| Formula | Symmetry | Case | Functional | Computed band gap [eV] | lab value |
|---|---|---|---|---|---|
| cadmium(II) telluride | - | - | DFT-HSE06 | 1.50 | band gap = 1.45 eV (bulk) |
| tetragonal bismuth oxyselenide | I4/mmm | +1% (100) biaxial strain | HISS | 1.41 | - |
| BaSrIr4Ge4 | Cmmm | - | HISS | 0.00 | - |
| tetragonal CdHgZn₂Se₄ | P-42m | in the unit cell of CdHgZn₂S₄ | DD-RSH-CAM | 2.07 | - |
| rhombohedral Pd₂CuSn₄ | R-3m | at p = 1 GPa | HISS | 0.00 | - |
| KCu4P3 | R-3m | - | HSE12s | 0.00 | - |
| rock-salt cadmium(II) oxide | - | -1.6% (001) biaxial strain | HISS | 1.80 | unstrained CdO (Fm-3m): optical gap = 2.3 eV (direct) |
| YCu2In | Fm-3m | on the lattice of HfCu2In | DFT-HSE06 | 0.00 | - |
| rhombohedral InGa₂AlP₄ | R3m | - | MS2 | 1.46 | - |
| Na2Mg2PSb | P4mm | - | DFT-HSE06 | 1.46 | - |
| orthorhombic BaAsF | Cmcm | +2% (001) biaxial strain | DFT-PBEsol | 0.00 | - |
| rhombohedral GaScO₃ | R3c | - | GW (G0W0 from r2SCAN) | 6.00 | - |